Simulation summary

| compound | symmetry | method | Bader volume averaged over Li sites [Å3] | Bader volume averaged over Zn sites [Å3] | Bader volume averaged over Al sites [Å3] |
|---|---|---|---|---|---|
| Al₃Li₄Zn | P4̄m2, tetragonal | r²SCAN | 3.6 | 28.1 | 26.5 |